rhombohedral Ni3Cu2Si2 (R-3m)
functional: DFT (r2SCAN)
Im ε_inter at ħω = 3 eV: 9.1
Im ε_inter at ħω = 5 eV: 8.7

cubic Laves phase LuCo2
functional: DFT (r2SCAN)
Im ε_inter at ħω = 0.5 eV: 29
Im ε_inter at ħω = 0.75 eV: 27
Im ε_inter at ħω = 1 eV: 57
Im ε_inter at ħω = 1.25 eV: 44
Im ε_inter at ħω = 1.5 eV: 36
Im ε_inter at ħω = 2 eV: 23

orthorhombic Ti2Mn2Sn (Cmmm)
functional: DFT (r2SCAN)
Im ε_inter at ħω = 3 eV: 17
Im ε_inter at ħω = 5 eV: 7.5

tetragonal Mg2VNi9 (P4/mmm)
functional: DFT (r2SCAN)
Im ε_inter at ħω = 0.5 eV: 50
Im ε_inter at ħω = 0.75 eV: 52
Im ε_inter at ħω = 1 eV: 71
Im ε_inter at ħω = 1.25 eV: 71
Im ε_inter at ħω = 1.5 eV: 52
Im ε_inter at ħω = 2 eV: 31

monoclinic Ca2Ag2Al (C2/m)
functional: DFT (r2SCAN)
Im ε_inter at ħω = 3 eV: 4.0
Im ε_inter at ħω = 5 eV: 4.0

Hg4CdF12 (I4/mmm)
functional: DFT (r2SCAN)
Im ε_inter at ħω = 3 eV: 0.34
Im ε_inter at ħω = 5 eV: 1.8

La2NiRu (Amm2)
functional: DFT (r2SCAN)
Im ε_inter at ħω = 0.5 eV: 71
Im ε_inter at ħω = 0.75 eV: 57
Im ε_inter at ħω = 1 eV: 53
Im ε_inter at ħω = 1.25 eV: 41
Im ε_inter at ħω = 1.5 eV: 37
Im ε_inter at ħω = 2 eV: 27

cubic Au4InSn12 (Im-3)
functional: DFT (r2SCAN)
Im ε_inter at ħω = 3 eV: 13
Im ε_inter at ħω = 5 eV: 4.1

tetragonal BaIn3Ga (I4mm)
functional: DFT (r2SCAN)
Im ε_inter at ħω = 0.5 eV: 54
Im ε_inter at ħω = 0.75 eV: 26
Im ε_inter at ħω = 1 eV: 25
Im ε_inter at ħω = 1.25 eV: 27
Im ε_inter at ħω = 1.5 eV: 30
Im ε_inter at ħω = 2 eV: 26

tetragonal MgFeCoP2 (I-4m2)
functional: DFT (r2SCAN)
Im ε_inter at ħω = 0.5 eV: 12
Im ε_inter at ħω = 0.75 eV: 26
Im ε_inter at ħω = 1 eV: 33
Im ε_inter at ħω = 1.25 eV: 21
Im ε_inter at ħω = 1.5 eV: 19
Im ε_inter at ħω = 2 eV: 17

hexagonal ScZnGa (P6_3/mmc)
functional: DFT (r2SCAN)
Im ε_inter at ħω = 3 eV: 14
Im ε_inter at ħω = 5 eV: 13

orthorhombic Mg2AuZn3 (Fmmm)
functional: DFT (r2SCAN)
Im ε_inter at ħω = 3 eV: 11
Im ε_inter at ħω = 5 eV: 2.4